Compound, Case, Theory, Remark, Result
In-doped wurtzite Ga0.75Sc0.25N with In on 12.5% of cation sites, "stress-free, one Ga30Sc12In6N48 SQS, most favourable unconstrained ferroelectric reversal path identified in a cell of 48 f.u.", LDA, not checked against measurements, "transition-state energy for polarization switching, relative to the initial polar state 91.5 meV per formula unit"
"Hf0.5Zr0.5O2 (polar orthorhombic, No. 29) doped with Al and Ta on 3.12% and 3.12% of the cation sites respectively", "zero stress, single Hf15Zr15AlTaO64 SQS, homogeneous polarization switching via the tetragonal phase", LDA, not checked against measurements, "transition-state energy for polarization switching, relative to the initial polar state 44.5 meV per formula unit; reaction energy of polarization switching, E_final − E_initial, without dopant rearrangement 0.6 meV per formula unit; half the switched polarization along c 54.8 μC cm⁻²"